Simulation summary

[r2SCAN+D3(BJ)] scandium copper selenide (ScCuSe₂) (P4̄2₁m): mean atomic volume = 19.8 Å3/atom